- parallel bilayer of Bi2SeTe2 with its upper layer shifted 5/6 of the cell's long diagonal from AbCaB BcAbC stacking, sites lettered from the bottom, anions in capitals, AbCaB CaBcA is at 1/3: r2SCAN+rVV10 (remark: not checked against measurements) energy relative to AbCaB CaBcA stacking 79.91 meV per unit cell, interlayer spacing between the facing atomic planes 3.694 Å